Computed values

| compound | functional | remark | interstitial N migration energy along [1-10] [eV] | interstitial N migration energy along [22-1] [eV] |
|---|---|---|---|---|
| N diffusion along the Σ9 (114)[1-10] symmetric tilt grain boundary in fcc Rh | DFT (PBEsol) | the same calculation in r2SCAN missed its lab check | 1.03 | 2.06 |